DFT results

## Cs2LiAlH6 (space group Fm-3m, no. 225), on the lattice of Rb2LiAlH6
DFT (r2SCAN) results
lowest photon energy hν with α ≥ 10 μm⁻¹: 5.033 eV
R(589 nm): 11.96 %
RI at 589 nm: 2.057
imaginary refractive index (589 nm): 0.000
RI at 193 nm: 2.815
imaginary refractive index (193 nm): 1.544

## Sr3Y4O9 (space group R3)
hybrid DFT (HSE06) results
atomic volume: 16.0 Å3/atom

## Nb2SbO7F (space group Cmmm, no. 65), +3% biaxial strain in the (001) plane
DFT (r2SCAN) results
electron effective mass m*: 0.31 m0

## Ga3B3As4Sb2 (space group P3m1, no. 156)
PBEsol+D3 results
remark: doubtful: the gap is so narrow that the bands may be crossed or inverted
calculated band gap: 0.06 eV

## Rh3Ir5 (space group I-4m2, no. 119)
PET-OMAD-S (machine-learned potential) results
ΔEf: -0.02 eV/atom

## Cd2HfZrN4 (space group Imma), Imma order with 46% unlike pairs
DFT (r2SCAN) results
total energy with respect to the P2/m-ordered phase: 5.118 meV atom⁻¹

## CdSnAsSb (space group Cc), +1% uniaxial strain along [001]
DFT (r2SCAN) results
atomic volume: 31.7 Å3/atom

## D019 MoCo3 (space group P6_3/mmc, no. 194), +1% biaxial strain in the (0001) plane
PBEsol+DMFT results
largest lasting magnetic moment of any d shell in the paramagnetic regime: 0.244 Bohr magnetons
maximum instantaneous local moment of a d shell: 1.769 Bohr magnetons
quasiparticle mass enhancement factor m*/mb: 1.541

## Ti2CrPt9 (space group P4/mmm, no. 123)
DFT-PBEsol results
net spin moment: 0.26 Bohr magnetons per atom

## Ba2OsN2 (space group I4/mmm, no. 139)
DFT (LDA) results
remark: doubtful: it includes the strain energy of another functional's geometry
ΔEf: -0.58 eV/atom

## CsHg2GaTe4 (space group I222, no. 23)
PBEsol+D3(BJ) results
remark: doubtful: it relaxed to a cell whose proportions differ from the given one's by over 8%
ΔEf: -0.35 eV/atom

## TiNb2Cd (space group P42/mmc)
DFT-PBEsol results
atomic volume: 17.7 Å3/atom